Calculated properties

Calculations on a Ru atom (in O2Ru; bonded to 2 O, and to Cl of the surface) of reacted RuO4 (split into ClO2Ru (with Cl from the slab, on Si) and 2 × O (on Si)) on Si(111), with one Cl on each top Si atom (coverage 0.87 per nm²) with r2SCAN ΔSCF on r2SCAN+rVV10 geometries (remark: not checked against measurements; other products may be lower; less sure for a transition metal in a compound) yield a Ru 3d5/2 BE shift, initial-state part (reference: Ru bonded to 4 O in gas-phase RuO4) of -4.49 eV.